DFT-r2SCAN run on trigonal AlSi₃C₃N (space group P3m1), (0001) face (remark: may be polar) finished: surface energy = 3.8 J/m²
r2SCANh run on Cu16In8Al8SnS31 (space group P1) finished: volume = 20 Å³ per atom
DFT-r2SCAN run on tetragonal Sr₆O₅(O₂) (space group P4/nmm) finished: mean surface energy of the equilibrium shape = 0.48 J/m², share of the equilibrium shape on its main form of face = 47 %, flatness of the equilibrium shape = 1.88, elongation of the equilibrium shape = 1, sphericity of the equilibrium shape = 0.78, formation energy of a 5 nm particle = -2.680 eV per atom
DFT-r2SCAN run on rhombohedral Co₃MnSe₂S₆ (space group R3̄) finished: shear modulus = 53 GPa, Young's modulus = 135 GPa
DFT-r2SCAN run on orthorhombic YCo₄Al (space group Cmmm) finished: formation energy = -0.2 eV per atom
DFT-PBEsol run on Zr5Pd6Sn6Sb3 (space group P2221) finished: volume = 22 Å³ per atom
r2SCAN+U run on rhombohedral NiCr₃Ru₄(BO₃)₈ (space group R3̄) (remark: the magnetic order is undecided) finished: magnetic moment = 0.1 μB per atom
DFT-r2SCAN run on tetragonal Mg₂ZnO₃ (space group P4/mmm), (201) face finished: surface energy = 1.2 J/m²
DFT-r2SCAN run on tetragonal MnIr₂Cu (space group P4/nmm) finished: magnetic moment = 0.0 μB per atom
r2SCAN+rVV10 run on Cd30SnSe21S11 (space group Cm) finished: calculated band gap = 0.9 eV
DFT-HSE06 run on cubic TlInCl₂ (space group Fm3̄m) finished: calculated least direct gap = 2.12 eV
DFT-r2SCAN run on monoclinic LiZn₇Mo₈O₃₂ (space group C2) finished: density = 5.54 g/cm³, energy above competing phases = 27 meV/atom, cohesive energy = 5.04 eV/atom, states at Fermi level = 0.27 per eV per atom
r2SCAN+rVV10 run on monoclinic K₂NH₂ (space group C2) finished: bulk modulus = 6 GPa
DFT-r2SCAN run on cubic Cs₃V₁₃O₂₈F₁₂ (space group I4̄3m) finished: volume = 15 Å³ per atom
DFT-r2SCAN run on rhombohedral Rb₁₂BaY₁₃SbS₂₅ (space group R3), neutral S vacancy finished: change of the net moment by a vacancy = 0.00 μB
DFT-r2SCAN run on trigonal NaGaS₂ (space group P3m1) finished: volume = 22 Å³ per atom